First-principles data

crystal; space group; system; theory; remark; electron mobility along [001] (tetragonal) or [0001] (trigonal or hexagonal) [cm²/Vs]
HgBeTe2; I-42d; carriers: electrons; PBEsol, with HSE06's band energies; not converged; 91